DFT results

formula & space group & theory & reflectance at 450 nm [%] & reflectance at 550 nm [%] & reflectance at 633 nm [%] & reflectance at 650 nm [%] \\
\hline
SrPtGe & I41md & r2SCAN meta-GGA & 48 & 43 & 47 & 48 \\
Ag1 Sc1 Y1 Zn1 & F$\bar{4}$3m, no. 216 & r2SCAN meta-GGA & 30 & 40 & 51 & 52 \\
Al2 Ca1 Ge2 Sr2 & Immm, no. 71 & r2SCAN meta-GGA & 46 & 46 & 44 & 43 \\
Ga2 Sr1 Y1 & P4/mmm, no. 123 & r2SCAN meta-GGA & 60 & 62 & 59 & 59 \\
HfTaGe & Pnma & r2SCAN meta-GGA & 45 & 49 & 52 & 52 \\
Hf1 Ir1 Rh2 & P4/mmm, no. 123 & r2SCAN meta-GGA & 51 & 51 & 63 & 62 \\
Au1 La1 Rh1 Sn2 & P4/nmm, no. 129 & r2SCAN meta-GGA & 41 & 48 & 50 & 51 \\
As1 Ge2 S2 & C2/m, no. 12 & r2SCAN+rVV10 & 33 & 29 & 34 & 33 \\